Computed values

MgHfZn [P4/nmm, no. 129] / PBEsol+SOC / density of states within about 0.2 eV of the Fermi level: 0.568 states/eV per atom
BaZnSi [P6₃/mmc, no. 194] / DFT (LDA) / density of states within about 0.2 eV of the Fermi level: 0.355 states/eV per atom / shear modulus (Hill average): 36.48 GPa / Young's modulus (Hill average): 89.34 GPa / elastic constant C11: 110.2 GPa / elastic constant C12: 28.38 GPa / elastic constant C13: 31.77 GPa
Ta₄Pt₅ [I4/mmm, no. 139] / WC / density of states within about 0.2 eV of the Fermi level: 0.953 states/eV per atom
AuAl [Cmmm] / rSCAN / density of states within about 0.2 eV of the Fermi level: 0.197 states/eV per atom / mean Fermi velocity: 13.79 10⁵ m/s
Ti₂Co [I4/mmm, no. 139] / optB88-vdW+SOC / density of states within about 0.2 eV of the Fermi level: 0.870 states/eV per atom / largest spin moment on one atom: 0.245 μB / largest orbital moment on one atom, in size: 0.008 μB
HfNiSi₂ [Pmn2₁, no. 31] / BEEF-vdW / density of states within about 0.2 eV of the Fermi level: 0.292 states/eV per atom
Co₄PtAl₅ [P4/mmm, no. 123], +0.8% biaxial strain in the (001) plane / DFT-r2SCAN / density of states within about 0.2 eV of the Fermi level: 0.335 states/eV per atom / energy relative to the unstrained cell: 1.434 meV/atom / mean in-plane stress, positive in tension: 2.363 GPa
Cu6AlSn [P-6m2] / GAM / density of states within about 0.2 eV of the Fermi level: 0.316 states/eV per atom
PtAuF₆ [R3̄, no. 148], at 4 GPa / vdW-DF-C09 (remark: doubtful: a missing or small moment may come from starting with too little spin, or none) / density of states within about 0.2 eV of the Fermi level: 1.098 states/eV per atom
Zr2PdCu [P4/mmm], +1% uniaxial strain along [110] / DFT-PBEsol / density of states within about 0.2 eV of the Fermi level: 1.054 states/eV per atom / mean Fermi velocity: 3.508 10⁵ m/s / energy relative to the unstrained cell: 0.496 meV/atom / uniaxial stress, positive in tension: 0.876 GPa
Hf₃Ni₃Ge₂Si [P6̄2m, no. 189], +2.4% biaxial strain in the (10-10) plane / DFT-r2SCAN / density of states within about 0.2 eV of the Fermi level: 0.456 states/eV per atom / mean in-plane stress, positive in tension: 5.961 GPa
Ca3MgGe6 [Pm] / rSCAN / density of states within about 0.2 eV of the Fermi level: 0.158 states/eV per atom
VWCN [P3m1], on the lattice of NbWCN / DFT (LDA) / density of states within about 0.2 eV of the Fermi level: 0.659 states/eV per atom
Ti₂Se₃ [R3̄m, no. 166], -1% uniaxial strain along [11-20] / DFT (LDA) / density of states within about 0.2 eV of the Fermi level: 0.952 states/eV per atom
WRu₃ [Pm3̄m, no. 221] / rev-vdW-DF2 / density of states within about 0.2 eV of the Fermi level: 0.893 states/eV per atom / mean Fermi velocity: 4.950 10⁵ m/s
gamma-TiAl [P4/mmm], -0.5% uniaxial strain along [001] / TPSS / density of states within about 0.2 eV of the Fermi level: 0.885 states/eV per atom / mean Fermi velocity: 3.738 10⁵ m/s
FeMnPtPd2Ni3 [Pm], at 1.5 GPa / DFT-PBEsol / density of states within about 0.2 eV of the Fermi level: 0.946 states/eV per atom / spin polarisation near the Fermi level: -51.03 % / largest spin moment on one atom: 3.411 μB
Nb₅Sb [Cmmm, no. 65] / DFT (LDA) / density of states within about 0.2 eV of the Fermi level: 0.846 states/eV per atom
In4NPSb2 [R3m], -3% biaxial strain in the (0001) plane / DFT-r2SCAN / density of states within about 0.2 eV of the Fermi level: 0.174 states/eV per atom / energy relative to the unstrained cell: 16.11 meV/atom / mean in-plane stress, positive in tension: -3.102 GPa
TiZr₈ [P6/mmm, no. 191] / DFT-PBEsol / density of states within about 0.2 eV of the Fermi level: 0.999 states/eV per atom / shear modulus (Hill average): 46.85 GPa / Young's modulus (Hill average): 122.1 GPa / elastic constant C11: 182.3 GPa / elastic constant C12: 78.48 GPa / elastic constant C13: 48.38 GPa
Co₄CuIn [F4̄3m, no. 216], spins tetrahedral / DFT-PBEsol (remark: doubtful) / density of states within about 0.2 eV of the Fermi level: 1.605 states/eV per atom
Pd3In [Pm-3m] / WC / density of states within about 0.2 eV of the Fermi level: 0.857 states/eV per atom / mean Fermi velocity: 3.410 10⁵ m/s
Hf3ZrCN2 [R3m], +3% uniaxial strain along [11-20] / v2-sregTM / density of states within about 0.2 eV of the Fermi level: 0.399 states/eV per atom
Hf₂RuPt₃Si₄ [P4̄m2, no. 115], at 15 GPa / DFT-HSE06 / density of states within about 0.2 eV of the Fermi level: 0.240 states/eV per atom
Ti₂Ag₅ [I4/mmm, no. 139], +1.5% uniaxial strain along [100], other dimensions held / DFT-r2SCAN / density of states within about 0.2 eV of the Fermi level: 0.415 states/eV per atom / energy relative to the unstrained cell: 1.667 meV/atom / uniaxial stress, positive in tension: 2.285 GPa
Ag₂CuAl₂ [I4/mmm, no. 139] / vdW-DF3-opt1 / density of states within about 0.2 eV of the Fermi level: 0.290 states/eV per atom
Mg₄La₂PtAg [Amm2, no. 38] / DFT-PBEsol / density of states within about 0.2 eV of the Fermi level: 0.574 states/eV per atom / shear modulus (Hill average): 27.07 GPa / Young's modulus (Hill average): 70.15 GPa / Poisson's ratio (Hill average): 0.296 / longitudinal speed of sound in a polycrystal: 3.956 km/s / transverse speed of sound in a polycrystal: 2.130 km/s
CsCl-type LaIn / r²SCAN+SOC / density of states within about 0.2 eV of the Fermi level: 0.462 states/eV per atom / mean Fermi velocity: 4.077 10⁵ m/s
RhCu₇ [Fm3̄m, no. 225], +2% biaxial strain in the (001) plane / WC / density of states within about 0.2 eV of the Fermi level: 0.453 states/eV per atom
TaNbS₄ [R3m, no. 160] / HISS+SOC / density of states within about 0.2 eV of the Fermi level: 0.447 states/eV per atom
Pt₂Ni₂Ru₃Rh [I4mm, no. 107] / DFT-HSE06 / density of states within about 0.2 eV of the Fermi level: 0.757 states/eV per atom
Hf₂Co₂Ag [P4/mbm, no. 127] / DFT-PBEsol / density of states within about 0.2 eV of the Fermi level: 0.836 states/eV per atom / shear modulus (Hill average): 58.00 GPa / Young's modulus (Hill average): 155.5 GPa / elastic constant C11: 224.5 GPa / elastic constant C12: 121.2 GPa / elastic constant C13: 141.0 GPa